At the r²SCAN+rVV10 level, AuCuCl4 in C2/c shows a calculated least direct gap of 0.68 eV and a calculated band gap with spin-orbit coupling of 0.68 eV.